Relaxed structures from a DFT study of interstitial O near the interface of amorphous HfO2 on monolayer MoS2

They can include metastable forms and reference structures, such as a clean host or a free molecule. Learned potentials proposed many of the starting structures, and made any amorphous part.

A periodic cell (H8Hf46Mo16O97S32), relaxed in r2SCAN+rVV10:
199
Lattice="12.6898 0 0 0 10.9897 0 0 0 19.6023" pbc="T T T"
S 1.385 1.421 1.533
S 4.529 1.428 1.539
S 7.697 1.423 1.496
S 10.907 1.428 1.521
S 9.315 4.149 1.507
S 6.112 4.164 1.521
S 12.499 4.153 1.516
S 1.392 6.907 1.512
S 7.701 6.91 1.491
S 10.903 6.895 1.47
S 2.978 9.678 1.522
S 6.119 9.677 1.538
S 9.313 9.687 1.492
S 12.51 9.672 1.476
S 2.957 4.163 1.563
S 4.523 6.929 1.554
Mo 9.295 0.514 3.049
Mo 9.302 5.999 3.035
Mo 7.717 8.744 3.046
Mo 10.916 8.738 3.012
Mo 2.955 0.506 3.101
Mo 6.128 0.511 3.086
Mo 12.484 0.491 3.071
Mo 1.373 3.244 3.109
Mo 4.547 3.252 3.105
Mo 7.716 3.254 3.057
Mo 10.9 3.259 3.078
Mo 2.96 5.999 3.104
Mo 6.131 6.002 3.073
Mo 12.485 5.996 3.056
Mo 1.385 8.742 3.057
Mo 4.548 8.755 3.098
S 1.348 1.399 4.647
S 7.719 1.431 4.624
S 10.865 1.41 4.617
S 6.151 4.176 4.635
S 9.3 4.183 4.615
S 12.471 4.187 4.639
S 1.366 6.919 4.636
S 7.732 6.922 4.607
S 10.879 6.917 4.576
S 9.327 9.636 4.553
S 12.485 9.631 4.589
S 2.951 9.653 4.646
S 6.155 9.662 4.644
S 4.547 1.417 4.66
S 2.967 4.168 4.673
S 4.56 6.917 4.651
H 9.017 10.101 6.664
H 11.227 7.544 6.973
H 8.951 3.439 7.154
O 11.768 10.615 7.215
O 2.489 2.046 7.26
O 12.053 2.538 7.258
O 9.057 10.804 7.323
H 6.244 5.416 7.409
O 12.103 7.575 7.376
Hf 10.661 1.199 7.497
O 6.684 6.275 7.529
O 1.523 4.726 7.602
O 3.593 6.565 7.645
O 5.284 3.841 7.818
O 4.326 9.76 7.773
O 8.878 2.817 7.899
O 1.914 9.798 7.938
O 5.201 1.061 8.203
Hf 3.195 0.517 8.253
Hf 0.974 2.866 8.348
Hf 3.541 4.675 8.287
O 10.97 4.964 8.338
Hf 12.65 9.353 8.412
Hf 0.042 5.84 8.547
O 7.562 8.926 8.468
Hf 3.228 8.206 8.604
Hf 6.609 2.589 8.652
Hf 5.992 10.16 8.823
O 0.85 0.754 9.034
O 1.269 7.528 9.036
O 7.479 0.646 9.248
Hf 7.178 6.986 9.257
O 10.367 0.743 9.394
O 9.101 6.445 9.42
O 10.697 8.88 9.423
Hf 9.076 10.058 9.39
O 2.851 3.138 9.61
O 7.446 4.43 9.563
Hf 9.58 4.413 9.643
O 5.277 8.063 9.55
O 0.075 1.746 9.866
O 0.524 4.338 9.886
O 3.708 5.482 10.169
O 3.1 0.216 10.27
O 12.152 6.577 10.426
O 0.419 9.683 10.398
O 5.938 2.522 10.503
O 11.054 3.252 10.665
O 3.034 8.289 10.726
O 5.751 10.571 10.744
Hf 10.192 7.384 10.944
O 8.408 8.542 10.853
O 8.546 2.626 10.973
O 6.46 6.212 11.11
Hf 1.154 0.499 11.185
Hf 0.861 7.914 11.172
Hf 10.356 1.542 11.307
Hf 4.583 6.968 11.284
O 8.887 10.92 11.316
Hf 7.114 1.05 11.408
O 10.226 5.389 11.397
Hf 2.922 3.965 11.482
Hf 6.816 4.142 11.564
Hf 12.172 4.714 11.654
Hf 4.019 10.203 11.828
O 1.504 5.426 11.962
O 1.826 2.254 12.139
O 11.63 8.256 12.15
O 12.048 0.709 12.273
O 4.867 4.195 12.305
O 5.177 8.606 12.478
O 2.067 10.26 12.502
Hf 8.254 9.294 12.766
O 4.525 0.62 13.033
O 6.86 2.417 13.024
O 8.184 4.666 13.021
O 9.265 7.397 12.998
O 1.514 7.885 13.028
O 3.749 6.526 13.123
O 7.109 10.865 13.16
O 9.802 1.683 13.282
O 12.312 3.576 13.368
O 9.943 9.822 13.544
O 12.19 6.142 13.634
O 2.762 4.028 13.699
Hf 1.782 6.07 13.992
Hf 11.05 7.934 14.075
Hf 11.164 0.343 14.16
Hf 1.313 2.577 14.152
O 6.012 5.947 14.19
Hf 8.538 3.006 14.272
Hf 5.01 7.741 14.33
Hf 5.89 0.885 14.438
Hf 8.045 6.28 14.382
O 7.164 8.313 14.381
Hf 1.597 9.451 14.388
Hf 4.632 4.462 14.45
O 12.245 9.573 14.584
O 1.704 0.527 14.693
O 3.548 9.094 14.851
O 4.775 2.493 15.132
O 9.986 6.159 15.126
Hf 11.564 4.774 15.166
O 0.931 4.57 15.335
O 12.435 1.75 15.363
O 1.367 7.532 15.378
O 7.518 1.782 15.525
O 10.183 3.265 15.457
O 7.802 4.518 15.5
O 3.441 5.848 15.468
O 5.708 10.31 15.667
O 10.159 0.542 15.837
O 9.885 8.716 15.89
O 2.249 2.589 16.119
O 11.973 6.58 16.369
O 5.248 7.803 16.356
O 7.843 6.922 16.459
O 5.276 4.497 16.597
Hf 7.085 8.892 16.576
Hf 1.265 0.712 16.733
O 1.632 9.669 16.66
Hf 3.896 9.512 16.853
Hf 11.21 2.092 17.049
Hf 4.221 2.455 17.098
Hf 10.153 7.109 17.102
O 11.817 4.101 17.161
Hf 0.809 7.735 17.241
O 8.064 10.53 17.186
O 3.332 0.526 17.31
Hf 1.211 3.987 17.299
Hf 7.191 5.066 17.315
O 12.056 0.119 17.425
Hf 3.795 5.992 17.444
Hf 10.239 10.185 17.374
Hf 7.739 1.555 17.498
O 1.608 5.931 17.845
O 3.068 7.913 17.806
O 5.795 1.576 17.916
O 11.585 8.456 17.938
O 0.524 2.218 18.022
O 3.238 4.004 18.048
O 7.82 3.439 18.139
O 5.657 9.419 18.141
O 9.733 1.284 18.212
O 9.156 5.658 18.222
O 8.921 8.492 18.25
O 5.667 6.104 18.503
H 5.861 10.277 18.541
H 9.531 4.866 18.627
H 5.829 6.932 18.972
H 8.775 8.295 19.18

A periodic cell (H8Hf46Mo16O97S32), relaxed in r2SCAN+rVV10:
199
Lattice="12.6898 0 0 0 10.9897 0 0 0 19.6023" pbc="T T T"
S 10.941 6.928 1.447
S 1.433 1.454 1.506
S 4.566 1.462 1.525
S 7.725 1.457 1.47
S 10.947 1.463 1.488
S 2.999 4.201 1.549
S 6.145 4.199 1.506
S 9.346 4.187 1.48
S 12.541 4.193 1.489
S 1.434 6.943 1.499
S 7.73 6.941 1.474
S 4.558 6.965 1.547
S 3.017 9.708 1.512
S 6.149 9.71 1.524
S 9.348 9.717 1.459
S 12.554 9.698 1.45
Mo 9.326 0.543 3.011
Mo 12.53 0.52 3.035
Mo 7.753 3.288 3.035
Mo 10.937 3.302 3.044
Mo 9.338 6.035 3.013
Mo 12.523 6.031 3.037
Mo 1.422 8.775 3.046
Mo 7.754 8.777 3.025
Mo 10.952 8.774 2.986
Mo 2.994 0.54 3.087
Mo 6.163 0.545 3.07
Mo 1.41 3.277 3.085
Mo 4.585 3.284 3.092
Mo 2.996 6.033 3.095
Mo 6.166 6.035 3.061
Mo 4.584 8.787 3.091
S 9.365 9.673 4.524
S 1.382 1.432 4.621
S 10.904 1.443 4.558
S 4.584 1.451 4.649
S 7.761 1.462 4.599
S 6.191 4.207 4.62
S 9.34 4.219 4.588
S 12.506 4.219 4.614
S 4.597 6.949 4.645
S 1.399 6.953 4.624
S 7.77 6.957 4.59
S 10.915 6.956 4.553
S 2.986 9.689 4.638
S 6.195 9.695 4.63
S 12.517 9.671 4.57
S 3 4.198 4.659
H 8.915 10.004 6.708
H 11.237 7.489 7.004
H 8.892 3.459 7.116
Hf 10.614 1.255 7.233
O 2.436 2.026 7.222
O 12.021 2.546 7.301
O 9.086 10.716 7.332
O 11.777 10.704 7.29
H 6.256 5.411 7.431
O 12.129 7.544 7.37
O 6.68 6.28 7.548
O 1.53 4.745 7.604
O 3.58 6.616 7.616
O 8.86 2.772 7.804
O 5.272 3.864 7.768
O 4.242 9.776 7.838
O 1.823 9.762 7.973
Hf 3.034 0.499 8.332
O 5.101 1.068 8.262
Hf 3.541 4.718 8.255
Hf 0.993 2.833 8.352
O 10.975 4.932 8.379
O 7.534 8.961 8.502
Hf 12.568 9.338 8.462
Hf 6.525 2.56 8.644
Hf 0.046 5.813 8.565
Hf 3.187 8.203 8.646
Hf 5.929 10.194 8.858
O 1.241 7.491 9.084
O 7.439 0.657 9.231
O 10.136 1.006 9.25
O 1.045 1.089 9.299
Hf 7.162 7.032 9.26
O 10.619 8.687 9.339
Hf 9.098 10.031 9.389
O 9.038 6.339 9.466
O 2.938 3.184 9.566
O 7.442 4.317 9.55
O 5.252 8.061 9.574
Hf 9.568 4.316 9.655
O 11.142 0.168 9.945
O 0.565 4.241 9.906
O 3.654 5.542 10.14
O 3.127 0.149 10.335
O 0.421 9.657 10.413
O 5.905 2.507 10.524
O 12.139 6.497 10.453
O 11.128 3.121 10.629
O 3.015 8.264 10.78
O 8.418 8.522 10.844
O 5.756 10.551 10.789
Hf 10.165 7.294 10.933
O 8.55 2.63 11.046
O 6.459 6.186 11.073
Hf 1.119 0.496 11.213
Hf 0.84 7.866 11.193
Hf 4.58 6.942 11.3
O 8.844 10.92 11.289
Hf 7.082 1.05 11.419
Hf 10.324 1.504 11.405
Hf 2.89 3.984 11.429
O 10.224 5.276 11.399
Hf 6.806 4.13 11.551
Hf 12.172 4.635 11.641
Hf 3.999 10.163 11.867
O 1.476 5.442 11.96
O 1.758 2.296 12.082
O 11.593 8.225 12.125
O 4.836 4.243 12.267
O 12.102 0.792 12.378
O 5.208 8.574 12.485
O 2.048 10.25 12.52
Hf 8.241 9.284 12.756
O 6.823 2.42 13.043
O 8.156 4.665 13.034
O 9.24 7.371 12.986
O 4.508 0.598 13.065
O 3.724 6.535 13.148
O 1.477 7.879 13.052
O 7.12 10.869 13.179
O 9.793 1.659 13.344
O 12.281 3.577 13.394
O 9.938 9.82 13.52
O 2.74 4.01 13.68
O 12.176 6.144 13.664
Hf 1.76 6.059 14.001
Hf 1.283 2.569 14.141
Hf 11.029 7.917 14.056
Hf 11.174 0.318 14.212
O 5.993 5.939 14.192
Hf 8.514 3.008 14.285
Hf 5.003 7.736 14.336
Hf 5.879 0.878 14.446
Hf 4.606 4.452 14.432
Hf 8.027 6.273 14.39
O 7.166 8.308 14.389
Hf 1.583 9.441 14.401
O 12.226 9.541 14.598
O 1.671 0.522 14.696
O 3.54 9.094 14.846
O 4.763 2.494 15.13
O 9.973 6.168 15.131
Hf 11.546 4.772 15.185
O 0.914 4.555 15.339
O 12.419 1.754 15.387
O 1.367 7.516 15.399
O 7.504 1.782 15.542
O 10.16 3.269 15.48
O 7.791 4.517 15.513
O 3.415 5.808 15.478
O 5.7 10.298 15.677
O 10.142 0.54 15.864
O 9.861 8.724 15.9
O 2.237 2.581 16.116
O 11.963 6.56 16.406
O 5.235 7.793 16.362
O 7.824 6.917 16.47
O 5.266 4.49 16.605
Hf 7.08 8.89 16.579
Hf 1.257 0.71 16.741
O 1.621 9.664 16.666
Hf 3.886 9.503 16.855
Hf 11.198 2.09 17.069
Hf 4.212 2.454 17.095
Hf 10.139 7.112 17.103
O 11.809 4.091 17.179
O 8.05 10.527 17.212
O 3.325 0.52 17.309
Hf 1.203 3.977 17.302
Hf 7.173 5.063 17.325
Hf 0.8 7.724 17.253
O 12.046 0.116 17.438
Hf 3.783 5.979 17.444
Hf 10.225 10.18 17.399
Hf 7.728 1.554 17.511
O 3.057 7.905 17.811
O 5.782 1.573 17.923
O 1.601 5.92 17.858
O 11.568 8.461 17.945
O 0.522 2.211 18.038
O 3.228 3.991 18.056
O 5.644 9.408 18.148
O 9.722 1.281 18.236
O 7.807 3.439 18.157
O 9.15 5.655 18.222
O 8.903 8.482 18.263
O 5.652 6.109 18.512
H 5.851 10.269 18.54
H 9.533 4.856 18.603
H 5.808 6.965 18.93
H 8.742 8.251 19.182

A periodic cell (H8Hf46Mo16O97S32), relaxed in r2SCAN+rVV10:
199
Lattice="12.6898 0 0 0 10.9897 0 0 0 19.6023" pbc="T T T"
S 1.45 1.167 1.534
S 4.594 1.173 1.549
S 7.759 1.168 1.502
S 10.966 1.173 1.528
S 6.168 3.921 1.52
S 9.377 3.909 1.493
S 12.566 3.911 1.512
S 1.46 6.661 1.523
S 7.757 6.671 1.503
S 10.968 6.657 1.473
S 3.045 9.425 1.539
S 9.37 9.433 1.53
S 12.574 9.417 1.487
S 3.023 3.912 1.569
S 4.577 6.68 1.577
S 6.181 9.412 1.555
Mo 7.779 3.008 3.05
Mo 9.365 5.754 3.032
Mo 10.979 8.488 3.03
Mo 12.55 0.239 3.074
Mo 3.018 0.254 3.111
Mo 6.19 0.257 3.096
Mo 9.355 0.268 3.067
Mo 1.436 2.994 3.107
Mo 4.611 3.001 3.112
Mo 10.964 3.019 3.069
Mo 3.019 5.746 3.117
Mo 6.194 5.751 3.082
Mo 12.549 5.751 3.058
Mo 1.45 8.491 3.07
Mo 4.609 8.503 3.122
Mo 7.775 8.491 3.077
S 1.41 1.151 4.649
S 7.778 1.191 4.629
S 10.938 1.178 4.62
S 6.22 3.921 4.637
S 9.365 3.938 4.604
S 12.535 3.944 4.63
S 1.424 6.669 4.648
S 7.798 6.66 4.62
S 10.942 6.662 4.584
S 9.388 9.389 4.582
S 12.549 9.383 4.595
S 4.609 1.167 4.669
S 3.025 3.915 4.679
S 4.624 6.658 4.665
S 3.01 9.404 4.666
S 6.212 9.414 4.668
H 9.156 10.023 6.672
H 8.629 3.605 7.077
H 11.195 7.399 7.054
O 12.09 10.549 7.134
O 2.456 2.026 7.188
O 12.111 2.573 7.297
O 9.277 10.736 7.314
Hf 10.954 1.054 7.393
H 6.263 5.532 7.388
O 12.102 7.463 7.378
O 6.652 6.408 7.549
O 3.59 6.71 7.53
O 1.554 4.794 7.597
O 5.274 3.97 7.714
O 4.296 9.808 7.83
O 8.55 3.087 7.892
O 1.908 9.758 8.011
O 5.107 1.139 8.239
Hf 3.563 4.841 8.209
Hf 3.071 0.512 8.307
Hf 1.084 2.875 8.334
O 11.011 4.934 8.396
Hf 12.677 9.211 8.45
O 7.545 9.036 8.505
Hf 6.487 2.683 8.627
Hf 0.062 5.813 8.582
Hf 3.262 8.229 8.678
Hf 5.95 10.265 8.865
O 1.275 7.511 9.071
O 7.415 0.737 9.208
O 9.863 1.303 9.178
O 1.069 1.142 9.29
Hf 7.155 7.06 9.3
O 9.088 6.465 9.393
O 10.66 8.839 9.356
Hf 9.081 10.122 9.366
O 11.063 0.482 9.541
O 2.99 3.272 9.512
Hf 9.501 4.42 9.611
O 7.337 4.595 9.623
O 5.254 8.104 9.611
O 0.678 4.29 9.998
O 3.606 5.691 10.07
O 3.148 0.197 10.311
O 12.129 6.579 10.423
O 0.424 9.707 10.381
O 5.899 2.625 10.524
O 11.116 3.262 10.597
O 3.016 8.316 10.831
O 8.431 8.623 10.835
O 5.777 10.639 10.799
Hf 10.168 7.401 10.918
O 8.519 2.781 10.988
Hf 1.133 0.547 11.196
O 6.491 6.361 11.191
Hf 0.86 7.913 11.215
O 8.884 0.043 11.251
Hf 10.305 1.641 11.323
Hf 2.75 4.105 11.338
Hf 7.084 1.167 11.386
O 10.187 5.39 11.388
Hf 4.566 6.948 11.379
Hf 6.758 4.269 11.57
Hf 12.124 4.75 11.648
Hf 4.008 10.216 11.847
O 1.446 5.646 11.949
O 1.744 2.37 12.058
O 11.599 8.302 12.114
O 12.04 0.839 12.236
O 4.759 4.511 12.182
O 5.222 8.653 12.477
O 2.056 10.333 12.516
Hf 8.227 9.386 12.743
O 6.79 2.541 13.021
O 8.139 4.776 13.037
O 9.236 7.481 12.984
O 4.494 0.655 13.059
O 1.439 7.994 13.083
O 7.141 0.013 13.156
O 9.79 1.806 13.266
O 3.704 6.681 13.255
O 12.281 3.671 13.365
O 9.925 9.929 13.492
O 2.705 4.137 13.616
O 12.151 6.239 13.671
Hf 1.729 6.17 14.021
Hf 11.015 8.032 14.045
Hf 11.157 0.443 14.144
Hf 1.291 2.68 14.125
O 5.972 6.066 14.218
Hf 8.497 3.117 14.264
Hf 5.86 0.981 14.42
Hf 4.559 4.6 14.419
Hf 8.02 6.38 14.386
Hf 5.033 7.903 14.355
O 7.181 8.424 14.395
Hf 1.57 9.552 14.407
O 12.213 9.677 14.558
O 1.677 0.633 14.675
O 3.519 9.19 14.862
O 4.749 2.621 15.085
O 9.964 6.274 15.132
Hf 11.524 4.873 15.19
O 12.414 1.856 15.343
O 0.888 4.646 15.326
O 1.332 7.624 15.417
O 7.491 1.891 15.517
O 10.149 3.362 15.454
O 7.792 4.622 15.507
O 3.334 5.829 15.532
O 5.694 10.367 15.623
O 10.141 0.641 15.804
O 9.885 8.816 15.867
O 2.24 2.697 16.093
O 11.949 6.633 16.442
O 5.219 7.896 16.39
O 7.82 7.024 16.469
O 5.257 4.592 16.599
Hf 7.064 8.998 16.598
Hf 1.257 0.818 16.72
O 1.604 9.771 16.67
Hf 3.862 9.603 16.865
Hf 11.195 2.181 17.035
Hf 4.211 2.574 17.062
Hf 10.124 7.212 17.102
O 11.799 4.172 17.17
O 8.05 10.641 17.156
O 3.321 0.63 17.28
Hf 1.198 4.079 17.291
Hf 7.171 5.162 17.318
Hf 0.781 7.82 17.272
Hf 10.223 10.283 17.343
O 12.038 0.219 17.399
Hf 7.722 1.662 17.482
Hf 3.769 6.07 17.468
O 3.033 8.002 17.821
O 5.772 1.662 17.882
O 1.583 6.014 17.875
O 11.544 8.569 17.939
O 0.528 2.305 18.012
O 3.219 4.085 18.063
O 5.621 9.594 18.137
O 9.718 1.381 18.193
O 7.791 3.534 18.152
O 9.149 5.743 18.216
O 8.873 8.604 18.224
O 5.66 6.188 18.509
H 5.8 10.488 18.471
H 9.531 4.952 18.615
H 5.827 7.002 18.999
H 8.761 8.491 19.174

A periodic cell (H8Hf46Mo16O97S32, charge +2), relaxed in r2SCAN+rVV10:
199
Lattice="12.6898 0 0 0 10.9897 0 0 0 19.6023" pbc="T T T"
S 1.419 1.518 1.544
S 7.739 1.521 1.527
S 10.935 1.523 1.544
S 9.346 4.24 1.541
S 12.529 4.244 1.547
S 6.156 4.259 1.546
S 1.429 6.994 1.547
S 7.737 6.996 1.518
S 10.937 6.984 1.5
S 3.011 9.762 1.55
S 9.349 9.783 1.51
S 12.544 9.755 1.498
S 4.574 1.522 1.556
S 3 4.261 1.587
S 4.566 7.02 1.581
S 6.154 9.767 1.556
Mo 10.947 8.831 3.03
Mo 2.989 0.604 3.112
Mo 6.167 0.601 3.102
Mo 9.334 0.608 3.07
Mo 12.515 0.584 3.082
Mo 1.411 3.335 3.126
Mo 4.589 3.344 3.121
Mo 7.75 3.348 3.085
Mo 10.932 3.347 3.105
Mo 3.003 6.093 3.132
Mo 6.167 6.095 3.098
Mo 9.335 6.091 3.06
Mo 12.514 6.085 3.084
Mo 1.417 8.83 3.084
Mo 4.586 8.845 3.121
Mo 7.752 8.838 3.06
S 1.389 1.496 4.635
S 7.758 1.518 4.644
S 10.909 1.495 4.643
S 9.336 4.277 4.64
S 7.766 7.019 4.627
S 10.912 7.013 4.595
S 9.358 9.732 4.566
S 12.51 9.728 4.597
S 4.587 1.508 4.663
S 3.01 4.254 4.683
S 6.187 4.271 4.653
S 12.505 4.27 4.659
S 1.402 7.005 4.655
S 4.603 7.013 4.673
S 2.99 9.753 4.653
S 6.196 9.754 4.654
H 9.139 10.131 6.712
O 2.448 1.771 7.092
H 9.206 3.325 7.174
H 11.181 7.255 7.203
O 12.236 2.503 7.289
O 11.958 10.533 7.279
H 6.385 5.332 7.441
O 12.12 7.351 7.406
O 9.234 10.821 7.377
O 6.738 6.235 7.535
O 3.641 6.557 7.506
O 4.47 9.503 7.51
O 1.64 4.572 7.609
Hf 10.882 1.139 7.655
O 5.371 3.782 7.705
O 9.116 2.729 7.936
O 1.944 9.584 7.859
Hf 3.278 0.187 7.956
O 5.26 0.952 8.004
Hf 3.669 4.692 8.191
Hf 1.206 2.681 8.379
O 11.081 4.86 8.354
O 7.542 8.958 8.448
Hf 12.676 9.132 8.438
Hf 6.607 2.481 8.642
Hf 0.162 5.672 8.568
Hf 3.335 8.105 8.639
Hf 5.922 10.14 8.876
O 1.35 7.367 9.038
Hf 7.217 7.044 9.234
O 7.469 0.625 9.257
O 9.123 6.346 9.371
O 10.711 8.808 9.379
Hf 9.072 10.04 9.414
O 10.468 0.665 9.514
O 1.789 0.876 9.515
O 0.288 1.066 9.469
O 3.079 3.142 9.477
O 7.497 4.248 9.517
Hf 9.614 4.335 9.595
O 5.282 7.952 9.585
O 3.868 10.505 9.795
O 0.743 4.124 10.011
O 3.617 5.535 10.043
O 12.177 6.437 10.385
O 0.54 9.56 10.375
O 5.902 2.445 10.489
O 11.111 3.139 10.604
O 3.078 8.089 10.837
O 8.464 8.472 10.795
Hf 10.207 7.303 10.903
O 6.155 10.242 10.898
O 6.558 6.139 11.034
O 8.512 2.588 11.085
Hf 0.943 7.731 11.168
Hf 2.746 3.963 11.299
O 8.856 10.887 11.332
Hf 1 0.376 11.393
Hf 10.24 1.536 11.377
O 10.229 5.291 11.383
Hf 4.627 6.712 11.359
Hf 7.03 0.996 11.492
Hf 6.827 4.095 11.519
Hf 12.148 4.626 11.655
Hf 4.196 9.959 11.692
O 1.466 5.524 11.93
O 1.717 2.219 12.052
O 4.801 4.412 12.128
O 11.641 8.162 12.097
O 11.95 0.655 12.303
O 2.263 10.257 12.427
O 5.286 8.423 12.472
Hf 8.193 9.259 12.714
O 4.791 0.536 12.756
O 8.161 4.654 13.027
O 9.24 7.362 12.963
O 1.482 7.9 13.049
O 6.763 2.472 13.059
O 3.717 6.51 13.232
O 7.282 10.924 13.323
O 9.776 1.666 13.361
O 12.276 3.538 13.368
O 9.91 9.756 13.522
O 2.72 3.993 13.576
O 12.18 6.106 13.652
Hf 1.747 6.052 14.001
Hf 11.036 7.916 14.017
Hf 1.286 2.571 14.136
Hf 11.078 0.279 14.223
O 5.999 5.909 14.192
Hf 8.489 3.003 14.285
Hf 5.857 0.863 14.416
Hf 4.578 4.447 14.371
Hf 8.042 6.264 14.378
Hf 5.023 7.714 14.36
O 7.169 8.291 14.401
Hf 1.621 9.433 14.372
O 12.25 9.549 14.534
O 1.688 0.52 14.618
O 3.562 9.079 14.843
O 4.701 2.467 15.062
O 9.987 6.183 15.127
Hf 11.535 4.762 15.189
O 0.906 4.523 15.315
O 12.411 1.706 15.364
O 1.378 7.508 15.388
O 7.451 1.788 15.539
O 10.157 3.256 15.486
O 7.828 4.526 15.524
O 3.372 5.699 15.502
O 5.685 10.28 15.662
O 10.095 0.534 15.892
O 9.906 8.736 15.932
O 2.232 2.566 16.094
O 11.979 6.527 16.421
O 5.234 7.76 16.385
O 7.837 6.927 16.491
O 5.279 4.447 16.593
Hf 7.072 8.89 16.57
O 1.628 9.655 16.624
Hf 1.25 0.694 16.7
Hf 3.88 9.491 16.854
Hf 11.198 2.073 17.057
Hf 4.221 2.446 17.061
Hf 10.156 7.103 17.106
O 11.818 4.066 17.177
Hf 0.816 7.703 17.25
O 3.322 0.509 17.279
Hf 1.208 3.957 17.289
Hf 7.174 5.054 17.322
O 8.043 10.505 17.255
O 12.046 0.094 17.42
Hf 3.781 5.943 17.445
Hf 10.23 10.161 17.434
Hf 7.725 1.544 17.494
O 3.046 7.885 17.809
O 5.781 1.553 17.914
O 1.61 5.891 17.871
O 0.532 2.183 18.02
O 11.614 8.435 17.971
O 3.232 3.953 18.064
O 7.797 3.426 18.169
O 9.163 5.644 18.237
O 5.634 9.414 18.152
O 9.73 1.275 18.26
O 8.972 8.474 18.318
O 5.642 6.085 18.538
H 5.843 10.297 18.496
H 9.55 4.822 18.561
H 5.796 6.983 18.861
H 8.827 8.187 19.224
